DFT results

PET-MAD-S 1.6 (machine-learned potential) gives Al4AsSb3 (P3m1) (remark: without LO-TO splitting) a maximum zone-center phonon frequency (no LO-TO splitting) of 352 cm⁻¹.

RPBE+D3 gives CuAu-I ordered InGaAs₂ a V/N of 26 Å^3/atom.

PBEsol predicts that Sc2InGaO6 (P-6m2) (at 3 GPa) has a calculated minimum direct energy gap of 2.740 eV.

HSE06@PBE gives tetragonal Sr₂HfSnO₆ (No. 123) a calculated minimum direct energy gap of 5.098 eV.

As measured, MnPd (Pm-3m) has a = 3.16 Å (β, CsCl type, approximate). PBE gives B2 MnPd (No. 221) a mass density of 8.938 g/cc, a nearest-neighbor distance averaged over all atoms of 2.690 angstrom, a lattice constant a of 3.106 angstrom and a mean Pd-site bond distance (CN = 8) of 2.690 angstrom.

EAM (force field) predicts that cubic Ag₂Pb (No. 225) has an elastic stiffness coefficient c11 of 49.97 GPa, an elastic stiffness coefficient c12 of 65.05 GPa and an elastic stiffness coefficient c44 of -13.15 GPa.

SevenNet-l3i5 (machine-learned potential) gives rhombohedral InGaScAlSe₆ (No. 146) a bulk modulus K of 60 GPa.

rev-vdW-DF2 predicts that rhombohedral CoNi₃Si₄ (No. 146) has a density of states within about 0.2 eV of the Fermi energy of 0.279 states/eV per atom.